DFT results

| Crystal | Symmetry | System | Theory | Remark | Threshold defect concentration (lowering the lattice thermal conductivity at 300 K by 10%) [cm⁻³] | Threshold defect concentration (lowering the lattice thermal conductivity at 300 K by 50%) [cm⁻³] |
|---|---|---|---|---|---|---|
| wurtzite GaN | - | Ce incorporated on the Ga sublattice, direction-averaged, defect charge +1, carrier-phonon scattering not included | HSE06 (partly with r2SCAN force constants) + T-matrix and Boltzmann transport | the same calculation in r2SCAN missed its lab check on dopants that give free carriers; the defect's scattering is probably a little low | 2.4e+18 | 5.3e+19 |
| 4H-SiC | P6_3mc | Pd incorporated on the Si sublattice, 4H polytype, Si(h) site, q = +2, no phonon-carrier scattering, directionally averaged | r2SCAN + T-matrix and Boltzmann transport | this method missed its lab check on dopants that give free carriers; the defect's scattering is probably a little low | 1.3e+18 | 4.7e+19 |